SCAN+rVV10 gives HfTiSi (P4/nmm) an electronic density of states near the Fermi level (within about 0.2 eV) of 0.770 states/eV per atom.